Simulation summary

With PBE, we obtain for full-Heusler AlRu2Ta (at 10 GPa) an atomic volume of 14.2 Å³ per atom.